First-principles data

| Formula | System | Theory | Remark | Result |
|---|---|---|---|---|
| amorphous Ga-Zn oxide (Ga:Zn = 1:2) | Zn atom (bonded to 4 O; 3.08 Å from the defect) at interstitial H (charge +1; as a hydroxyl; nearest metals Ga at 2.2 Å, Ga at 2.4 Å, Zn at 2.5 Å, Zn at 2.7 Å and Zn at 2.9 Å) | HSE06 on r²SCAN geometries | such values missed their lab check; a learned potential made the glass | C_Q (e²qQ/h) of ⁶⁷Zn 21.9 MHz |
| amorphous indium zinc oxide with an atomic In:Zn ratio of 5:1 | Zn atom (bonded to 4 O; 3.87 Å from the defect) at interstitial H (charge -1; as H on metal; nearest metals In at 1.9 Å, In at 2.0 Å, In at 2.8 Å, Zn at 3.0 Å and In at 3.2 Å) | HSE06 on r²SCAN geometries | such values missed their lab check; a learned potential made the glass; usually not the lowest form at this charge; includes a lasting rearrangement of the glass | C_Q (e²qQ/h) of ⁶⁷Zn -26.4 MHz |
| amorphous InGaZnO4 | Zn atom (bonded to 4 O; 3.90 Å from the defect) (the higher in coupling of 2 such) at an O vacancy holding one H (charge -1; as H on metal; the missing O was bonded to 2 In, 1 Ga and 1 Zn; nearest metals In at 1.8 Å, Zn at 1.9 Å, Ga at 2.3 Å, In at 2.6 Å and Zn at 3.0 Å) | HSE06 on r²SCAN geometries | such values missed their lab check; a learned potential made the glass; it may ionize in a larger cell; metals trap two of the electrons, and in HSE06 such forms are almost never as stable as charge +1 | C_Q (e²qQ/h) of ⁶⁷Zn 23.3 MHz |
| a-InGaZnO (In:Ga:Zn = 1:1:2) | Zn atom (bonded to 4 O; 2.39 Å from the defect) at interstitial H (charge -1; as a hydroxyl; nearest metals Zn at 2.4 Å, Zn at 2.4 Å, Zn at 2.5 Å, Zn at 2.8 Å and In at 2.9 Å) | HSE06 on r²SCAN geometries | such values missed their lab check; a learned potential made the glass; it may ionize in a larger cell; metals trap two of the electrons, and in HSE06 such forms are almost never as stable as charge +1; includes a lasting rearrangement of the glass | C_Q (e²qQ/h) of ⁶⁷Zn -21.5 MHz |
| amorphous gallium zinc oxide with an atomic Ga:Zn ratio of 1:1 | Zn atom (bonded to 3 O; to 4 O without the defect; 2.66 Å from the defect) at an O vacancy (charge +2; the missing O was bonded to 4 Zn; nearest metals Zn at 2.3 Å, Zn at 2.5 Å, Zn at 2.7 Å, Zn at 2.7 Å and Ga at 3.3 Å) | r2SCAN | such values missed their lab check; a learned potential made the glass | C_Q (e²qQ/h) of ⁶⁷Zn 43.6 MHz; EFG asymmetry parameter η 0.70 |
| amorphous gallium zinc oxide with an atomic Ga:Zn ratio of 2:1 | Zn atom (bonded to 4 O; 2.45 Å from the defect) at interstitial H (charge -1; as a hydroxyl; nearest metals Ga at 2.4 Å, Zn at 2.4 Å, Zn at 2.5 Å, Ga at 3.0 Å and Ga at 3.4 Å) | LAK on r²SCAN geometries | such values missed their lab check; a learned potential made the glass; metals trap two of the electrons; includes a lasting rearrangement of the glass | C_Q (e²qQ/h) of ⁶⁷Zn 23.3 MHz |
| amorphous indium zinc oxide with an atomic In:Zn ratio of 1:2 | Zn atom (neighbours O at 1.94, 2.02, 2.03, 2.06 and 2.29 Å; nearest metal Zn at 2.97 Å; 2.92 Å from the defect) at interstitial H (charge +1; as a hydroxyl; nearest metals Zn at 2.3 Å, Zn at 2.5 Å, In at 2.7 Å, In at 2.7 Å and In at 2.7 Å) | LAK on r²SCAN geometries | such values missed their lab check; a learned potential made the glass; the sign means little, as η is near 1 | C_Q (e²qQ/h) of ⁶⁷Zn -12.9 MHz; EFG asymmetry parameter η 0.98 |
| amorphous indium zinc oxide with an atomic In:Zn ratio of 1:5 | Zn atom (bonded to 4 O; 2.46 Å from the defect) at interstitial H (charge +1; as a hydroxyl; nearest metals Zn at 2.4 Å, Zn at 2.4 Å, Zn at 2.5 Å, In at 2.7 Å and Zn at 2.7 Å) | HSE06 on r²SCAN geometries | such values missed their lab check; a learned potential made the glass | C_Q (e²qQ/h) of ⁶⁷Zn -14.0 MHz |
| amorphous gallium zinc oxide with an atomic Ga:Zn ratio of 1:5 | Zn atom (bonded to 4 O; 3.75 Å from the defect) at an O vacancy holding one H (charge +1; as H on metal; the missing O was bonded to 1 Ga and 2 Zn; nearest metals Ga at 1.8 Å, Zn at 1.9 Å, Zn at 2.4 Å, Zn at 3.3 Å and Zn at 3.6 Å) | HSE06 on r²SCAN geometries | such values missed their lab check; a learned potential made the glass | C_Q (e²qQ/h) of ⁶⁷Zn 27.2 MHz |
| a-InGaZnO (In:Ga:Zn = 2:1:2) | Zn atom (bonded to 4 O; 2.36 Å from the defect) at two interstitial H from a split H2 (charge 0; as one H on metal and a hydroxyl; the metals nearest to either H are In at 1.9 Å, Zn at 2.4 Å, Zn at 2.4 Å, Zn at 2.5 Å and Zn at 2.5 Å) | LAK on r²SCAN geometries | such values missed their lab check; a learned potential made the glass | C_Q (e²qQ/h) of ⁶⁷Zn -12.8 MHz |
| amorphous Ga-Zn oxide (Ga:Zn = 5:1) | Zn atom (bonded to 4 O at 1.94 to 2.06 Å), defect-free, quenched sample 5 | r²SCAN with semicore states | such values missed their lab check; a learned potential made the glass | C_Q (e²qQ/h) of ⁶⁷Zn -15.2 MHz |
| amorphous In-Ga-Zn oxide (In:Ga:Zn = 1:3:6) | Zn atom (bonded to 4 O; 2.14 Å from the defect) at an O vacancy (charge 0; the missing O was bonded to 1 In, 1 Ga and 2 Zn; nearest metals In at 1.6 Å, Ga at 1.9 Å, Zn at 2.1 Å, Zn at 2.1 Å and Zn at 3.5 Å) | HSE06 on r²SCAN geometries | such values missed their lab check; a learned potential made the glass | C_Q (e²qQ/h) of ⁶⁷Zn 43.3 MHz |
| a-InGaZnO (In:Ga:Zn = 5:1:3) | Zn atom (bonded to 5 O at 1.97 to 2.27 Å), quenched, defect-free, sample ID 6 | r²SCAN with semicore states | such values missed their lab check; a learned potential made the glass; the sign means little, as η is near 1 | C_Q (e²qQ/h) of ⁶⁷Zn 18.8 MHz |
| amorphous In-Ga-Zn oxide (In:Ga:Zn = 1:4:1) | Zn atom (bonded to 4 O; 3.88 Å from the defect) at an O vacancy holding one H (charge +1; as H on metal; the missing O was bonded to 1 In and 2 Ga; nearest metals Ga at 2.1 Å, In at 2.5 Å, Ga at 2.6 Å, Ga at 3.2 Å and Ga at 3.4 Å) | HSE06 on r²SCAN geometries | such values missed their lab check; a learned potential made the glass | C_Q (e²qQ/h) of ⁶⁷Zn 29.1 MHz |
| a-InGaZnO (In:Ga:Zn = 2:3:1) | Zn atom (bonded to 4 O; 3.23 Å from the defect) at interstitial H (charge -1; as a hydroxyl; nearest metals Ga at 2.5 Å, In at 2.7 Å, Ga at 2.9 Å, In at 2.9 Å and Ga at 3.1 Å) | HSE06 on r²SCAN geometries | such values missed their lab check; a learned potential made the glass; metals trap two of the electrons, and in HSE06 such forms are almost never as stable as charge +1 | C_Q (e²qQ/h) of ⁶⁷Zn 19.3 MHz |
| amorphous indium zinc oxide with an atomic In:Zn ratio of 2:1 | Zn atom (bonded to 4 O at 1.93 to 2.05 Å), quenched, defect-free, sample ID 4 | r²SCAN with semicore states | such values missed their lab check; a learned potential made the glass | C_Q (e²qQ/h) of ⁶⁷Zn 21.8 MHz |